Y3ScO6 [No. 36], magnesium-on-yttrium substitution, Wyckoff position 8b at (0.2, 0.39, 0.05) / r2SCAN with HSE06 band edges / emission width at 300 K (electron capture at charge 0) 0.73 eV
Ca5Al2Sb6 [No. 55], tin-on-antimony substitution, 4h site at (0.02, 0.4, 0.5) / r2SCAN+rVV10 with HSE06 band edges / emission width at 300 K (electron capture at charge 0) 0.20 eV
Li3NbO4 [No. 13], oxygen self-interstitial / r2SCAN with HSE06 band edges / emission width at 300 K (hole capture at charge -2) 0.79 eV
CrVO4-type InPO4, nitrogen-on-oxygen substitution, Wyckoff site 8g, x = 0.24, y = 0.47, z = 0.25 / r2SCAN with HSE06 band edges / emission width at 300 K (hole capture at charge -1) 0.73 eV
Sr7Zr(BO3)6 [R-3], Cr on Zr's site / r2SCAN with HSE06 band edges / emission width at 300 K (electron capture at charge 0) 0.75 eV
TiSnO4 [No. 8], niobium-on-titanium substitution, at (0.34, 0, 0.82), Wyckoff 2a / r2SCAN with HSE06 band edges (remark: further charges may be stable) / emission width at 300 K (hole capture at charge 0) 0.59 eV
Al4TiO8 [No. 12], fluorine-on-oxygen substitution, Wyckoff site 4i, x = 0.17, y = 0, z = 0.23 / r2SCAN with HSE06 band edges (remark: further charges may be stable; Its formation energy is below zero at every Fermi level, so either the crystal takes up this defect in bulk, or a competing phase that would limit it isn't listed) / emission width at 300 K (hole capture at charge 0) 0.68 eV
B-Ta2O5, silicon in an interstitial position / r2SCAN with HSE06 band edges (remark: further charges may be stable) / emission width at 300 K (hole capture at charge +3) 0.68 eV